HSE06 predicts that a Ni dopant on a Pt site in tetragonal PtAuAgZn in P4mm (site fraction 1/8) has a mean density of states in a window of roughly ±0.4 eV centred on EF of 0.244 states/eV per atom.
vdW-DF2 predicts that an Au dopant on a Pd site (4-fold site) in orthorhombic La₂Pd₃AgP₄ in C222 (site fraction 1/9) has a mean density of states in a window of roughly ±0.4 eV centred on EF of 0.412 states/eV per atom.
PBEsol predicts that Te substituting for Se (4-fold site) in Rh4InSe8 in I-4m2 (1 in 16) (remark: doubtful: the cell isn't fully relaxed) has a substitution energy E_sub of 0.28 eV.
SCAN gives trigonal VMo₃Ga₂C₂ in P3m1 a mean density of states in a window of roughly ±0.4 eV centred on EF of 0.568 states/eV per atom.
r2SCAN+D3(BJ) predicts that tetragonal Ca₄PtBiO in I4mm has a mean density of states in a window of roughly ±0.4 eV centred on EF of 0.307 states/eV per atom.
PET-OMat-S (machine-learned potential) predicts that a Ru dopant on an Ir site in orthorhombic IrGaAl₄ in Fddd (site fraction 1/4) has a substitution energy E_sub of 1.20 eV.
HSE06 predicts that the (010) surface of HT-TiPtGe in Pnma (5.8 Å film) has a workfunction of 4.57 eV.
HSE06 gives the trigonal SrAu₂AgZn₂ (101̄0) surface in P3̄m1 (11.6 Å thick film) (remark: doubtful: it includes the strain energy of another functional's geometry) a specific surface energy of 0.96 J/m^2.